## MnGeN2 (Pna21)
r2SCAN results
shear modulus: 76 GPa
elastic modulus: 198 GPa

## Ag2FeO4 (Fddd, orthorhombic)
r2SCAN results
net magnetization: 0.0 μ_B/atom

## ZrB3 (Pmma, orthorhombic)
r2SCAN results
net magnetization: 0.0 μ_B/atom

## Sc2WCoOs4B2 (P4/mbm, tetragonal), plane: (0 0 1), along: 1 0 0
PBEsol results
τ_ideal: 27.1 GPa
shear strain at peak stress: 20 %